DFT results

Calculations on Sr4Nb5O15 in C2/m with r2SCAN+rVV10 yield a density of 5.49 g/cm³, an energy above competing phases of -1 meV/atom, a cohesive energy of 6.69 eV/atom and a states at Fermi level of 0.21 per eV per atom.
Calculations on monoclinic SrTeO4 (100) in No. 14 with r2SCAN+rVV10 yield a surface energy of 0.74 J/m2.
With HSE06+D3, we obtain for tetragonal Ga2GeSe in No. 122 a calculated band gap of 1.38 eV.
With r2SCAN+D4, we obtain for monoclinic Hg2TeI3 in No. 14 a net magnetic moment of 0.00 μB/atom.
Calculations on L21 GaNbNi2 with r2SCAN yield a bulk modulus of 203 GPa.
Calculations on monoclinic Cr4Al3Mg4SbS16 in No. 10 (element: Sb) with r2SCAN, harmonic yield a root-mean-square displacement of Sb along one axis at 298 K by r2SCAN of 0.091 Å.
Calculations on defect chalcopyrite CdAl2Te4 in I-4 with r2SCAN yield a formation energy of -0.59 eV/atom.
With r2SCAN+U, we obtain for SrV2O6 in Pnma a calculated least direct gap of 3.17 eV and a calculated band gap with spin-orbit coupling of 3.14 eV.